In incorporated on the Ga sublattice in Al5Ga [P-6m2, hexagonal] (sublattice concentration 1/4) was studied in PBEsol+D3(BJ), where its electronic density of states near the Fermi level (within about 0.4 eV) equals 0.385 states/eV per atom. C2Eu [I4/mmm, tetragonal] was studied in HSE06 hybrid DFT, where its electronic density of states near the Fermi level (within about 0.2 eV) equals 0.408 states/eV per atom, its spin polarization near the Fermi level equals 82.82 % and its largest single-site spin moment (m_max) equals 6.685 μ_B. Within r2SCAN meta-GGA, Y substituting for Sr (9-fold site) in Sr2CuFeO3S [P4/nmm] (25% Y) (remark: doubtful: the result may have an error that comes from the set-up or the analysis) is found to have a mean dopant–neighbour distance over the 9 closest atoms of 2.606 Å. The (110) surface of BiNa2Rb [Fm-3m, cubic] (8.5 Å thin film) was studied in HISS, where its computed minimum direct energy gap equals 0.308 eV. Within r2SCAN-L, a neutral vacancy on the Ba sublattice (site 1 of 2) in Ba3O9Ta2Zr [P4/mmm, tetragonal] (30-atom supercell, elemental reference states) (remark: doubtful: it includes the strain energy of another functional's geometry) is found to have a defect formation energy of 2.14 eV. The (110) surface of AgInZr2 [P4/mmm, tetragonal] (6.6 Å thin film) was studied in GGA-PBEsol, where its electronic density of states near the Fermi level (within about 0.2 eV) equals 0.947 states/eV per atom. As substituting for O (site 1 of 4) in MgNiP2O7 [C2] (1 in 21) was studied in revTPSS, where its net spin magnetization integrated over the cell equals 7 μ_B and its largest single-site spin moment (m_max) equals 1.690 μ_B. Neutral Pt on the Cu site (site 2 of 3) in Cu5Pt3 [R-3m, rhombohedral] (supercell size: 32 atoms) was studied in SOGGA, where its electronic density of states near the Fermi level (within about 0.4 eV) equals 0.492 states/eV per atom. The (110) surface of Sc6Se5 [C2/m] (10.8 Å film) was studied in r2SCAN+rVV10 (remark: doubtful: it includes the strain energy of another functional's geometry), where its surface formation energy equals 1.15 J/m². Si substituting for Al (14-fold site) in NpFe4Al8 [I4/mmm] (12.5% Si) was studied in r2SCAN+SOC, where its electronic density of states near the Fermi level (within about 0.4 eV) equals 0.561 states/eV per atom, its net spin magnetization integrated over the cell equals 9.546 μ_B, its largest single-site spin moment (m_max) equals 3.165 μ_B and its maximum absolute local orbital moment equals 1.376 μ_B. Within GGA-PBEsol, the (11-20) surface of CuNiSb2 [P-3m1, trigonal] (4.0 Å thin film) is found to have a work function of 4.35 eV. Within SevenNet-0 (machine-learned potential), the (010) surface of Ag2CdGeSeTe3 [Cm, monoclinic] (13.3 Å thin film) is found to have a surface formation energy of 0.28 J/m². Cd8S5SeTe2 [Pmm2, orthorhombic] was studied in r2SCAN meta-GGA, where its a-axis lattice constant equals 4.320 Å, its b equals 8.643 Å and its c lattice constant equals 12.02 Å. Within r2SCAN meta-GGA, the (110) surface of Co4Ga3Ge [P4/mmm, tetragonal] (8.0 Å thin film) is found to have an electronic density of states near the Fermi level (within about 0.2 eV) of 0.461 states/eV per atom, a spin polarization near the Fermi level of -6.01 % and a largest single-site spin moment (m_max) of 1.183 μ_B. The (100) surface of AlGaPd [I4mm, tetragonal] (5.0 Å thin film) was studied in r2SCAN+D3(BJ)-ATM, where its work function equals 4.68 eV. BaMg2S3 [Immm, orthorhombic] was studied in GAM, where its hole conductivity effective mass (directional harmonic mean) equals 0.583 m0.